First-principles data

Compound; Symmetry; Theory; Remark; Result
Sr3Pd3Ga2Sn; Amm2; DFT (r2SCAN); doubtful: the cells may differ in a second way, such as a distortion that only some of them made, so their differences needn't come from the stated change; "density 6.609 g/cm³; mean distance to the nearest neighbour 2.821 Å; lattice constant a 4.344 Å; lattice constant b 12.54 Å; lattice constant c 7.752 Å; mean distance from Ga to its 6 nearest neighbours 2.869 Å"
Sc₆Ru₄CuAu; I4/mmm, No. 139; DFT (r2SCAN); -; "density 7.610 g/cm³; mean distance to the nearest neighbour 2.764 Å; lattice constant a 4.600 Å; lattice constant c 19.28 Å; mean distance from Au to its 14 nearest neighbours 3.033 Å; mean distance from Cu to its 14 nearest neighbours 3.031 Å"
Hf₂Fe₂Ir₄CoNi₃Ga₄; Fmm2, No. 42; DFT (PBEsol); -; "density 13.56 g/cm³; mean distance to the nearest neighbour 2.552 Å; lattice constant a 7.911 Å; lattice constant b 7.922 Å; lattice constant c 13.69 Å; mean distance from Co to its 13 nearest neighbours 2.708 Å"
Sc₂Sb₂SeS₅; Pm, No. 6; HSE06+D3; -; "density 3.964 g/cm³; mean distance to the nearest neighbour 2.549 Å; lattice constant a 6.838 Å; lattice constant b 3.755 Å; lattice constant c 9.344 Å; β of the conventional cell 90.65 °"
CaLaRh₂Sn₄; P1̄, No. 2; DFT (r2SCAN); -; "density 7.737 g/cm³; mean distance to the nearest neighbour 2.819 Å; lattice constant a 6.005 Å; lattice constant b 8.644 Å; lattice constant c 8.702 Å; mean distance from Ca to its 13 nearest neighbours 3.397 Å"
Ga₃Al₂InSb₃As₃; P1, No. 1; DFT (PBEsol); -; "density 5.032 g/cm³; mean distance to the nearest neighbour 2.538 Å; lattice constant a 5.958 Å; lattice constant b 7.316 Å; lattice constant c 8.462 Å; mean distance from In to its 4 nearest neighbours 2.703 Å"
Sc₄CSeS₂; I4/mmm, No. 139; DFT (r2SCAN); -; "density 4.025 g/cm³; mean distance to the nearest neighbour 2.441 Å; lattice constant a 5.174 Å; lattice constant c 10.32 Å; mean distance from S to its 6 nearest neighbours 2.603 Å; mean distance from Se to its 6 nearest neighbours 2.710 Å"
LaY₂IrO₇; Cmcm, No. 63; DFT (r2SCAN); -; "density 7.042 g/cm³; mean distance to the nearest neighbour 2.089 Å; lattice constant a 10.59 Å; lattice constant b 7.401 Å; lattice constant c 7.472 Å; mean distance from La to its 4 nearest neighbours 2.401 Å"
CuInTeS; Cc, No. 9; hybrid DFT (HSE06); -; "density 5.444 g/cm³; mean distance to the nearest neighbour 2.452 Å; lattice constant a 8.348 Å; lattice constant b 8.349 Å; lattice constant c 7.259 Å; β of the conventional cell 125.4 °"
Ca₆Sc₂N₂Bi₃Sb; C2, No. 5; DFT (r2SCAN); -; "density 5.257 g/cm³; mean distance to the nearest neighbour 2.634 Å; lattice constant a 6.578 Å; lattice constant b 16.18 Å; lattice constant c 6.579 Å; β of the conventional cell 92.72 °"
Na₂Sb₂Se₃S; Pm, No. 6; hybrid DFT (HSE06); -; "density 4.608 g/cm³; mean distance to the nearest neighbour 2.768 Å; lattice constant a 7.106 Å; lattice constant b 4.066 Å; lattice constant c 7.353 Å; β of the conventional cell 108.7 °"
Ba₂Mn₂AlIn₅; I4/mmm, No. 139; DFT (r2SCAN); not the ground state; "density 6.079 g/cm³; mean distance to the nearest neighbour 2.749 Å; lattice constant a 7.302 Å; lattice constant c 10.10 Å; mean distance from Al to its 2 nearest neighbours 2.443 Å; mean distance from In to its 2 nearest neighbours 2.588 Å"